The complex formed by Sc incorporated on the Si sublattice and vanadium incorporated on the Si sublattice in 4H-SiC in #186 (4H polytype, charge +1, spin 1/2, on the quasi-cubic site of Si and the quasi-cubic site of Si, about C1 symmetry, nucleus: V with 4 C at 1.83 to 1.93 Å, part of the defect, 5.13 Å from the atom with the most spin) was studied in r²SCAN on HSE06 geometries, where its spin density integrated over the atom's Voronoi cell equals -0.006 electrons.